DFT results

KLiTe (Pnma) / HSE06+D3 / calculated smallest valence-to-conduction band separation at the same k-point: 3.73 eV / ρ: 3.66 g/cm^3 / decomposition energy (negative if stable): 22 meV/atom
Cs₃H(SH)₂ (C2/m) / HSE06 / calculated smallest valence-to-conduction band separation at the same k-point: 4.20 eV